Formula, Space group, Case, Method, Remark, Result
Sn4SeTe3, No. 123, -, r²SCAN, -, mean atomic volume 31.1 Å3/atom
WMo2TaN4, No. 38, -, r²SCAN, -, ρ 12.36 g/cm^3; mean nearest-neighbour (NN) spacing 2.174 Å; cell length a 2.865 Å; cell parameter along the b axis 5.758 Å; unit-cell parameter c 9.979 Å; average distance from Mo to its 6 nearest neighbors 2.205 Å
Be4CsP3, No. 123, at a pressure of 16 GPa, PET-OMat-S (machine-learned potential), -, mean atomic volume 14.0 Å3/atom
Zn2Ir, No. 189, -, r²SCAN, -, density of states within about 0.2 eV of the Fermi energy 0.342 states/eV per atom
TiZrTe6, No. 6, -, r²SCAN, doubtful: it includes the strain energy of another functional's geometry, ΔEf -0.69 eV/atom
PdTe5, No. 10, shear strain of +3.6% between the [100] and [010] directions, HSE06, -, density of states within about 0.2 eV of the Fermi energy 0.274 states/eV per atom; E_strained − E_unstrained 2.973 meV atom⁻¹; shear stress component 0.836 GPa
Cd4HgSeTe4, No. 160, -, MN15, -, calculated Eg 1.59 eV
La4O, Pm-3m, -, GGA-PBEsol, -, lowest Γ-point phonon frequency excluding acoustic modes (imaginary reported as negative) 76.42 cm^-1; electron-phonon interaction constant lambda 0.946; electron mean free path λ (300 K) 2.752 nm
CdPbS2, No. 156, -, HISS, -, calculated minimum direct energy gap 2.515 eV
MgSe (magnesium selenide), No. 136, "biaxial ε∥ = +1.6%, (100) plane", CHGNet 0.3.0 (machine-learned potential), -, mean atomic volume 27.9 Å3/atom
VTi2, No. 63, -, r²SCAN, -, density of states within about 0.2 eV of the Fermi energy 1.213 states/eV per atom
BiLi4RbCsSb, No. 25, -, PBEsol+D3(BJ), -, calculated Eg 0.68 eV